Formula & Space group & Method & Result & lab value \\
\hline
LaNi3Cu2 & P6/mmm & r2SCAN meta-GGA & shear modulus G 55 GPa; Young's modulus E 145 GPa & - \\
G-type Ce2Si2O7 & - & r2SCAN meta-GGA & theoretical density 4.80 g/cm3; signed distance to the hull of all other phases (positive above) 6 meV per atom; cohesive energy Ec 6.82 eV per atom & density = 4.84 g/cm³ (type G (pseudo-orthorhombic, P21/n), powder, X-ray density) \\
In9As8N & P1 & r2SCAN meta-GGA & theoretical bandgap 0.00 eV & - \\
Ca1 Cd11 S16 Zn4 & I-42m & r2SCANh & volume per atom 24.1 Å³/atom & - \\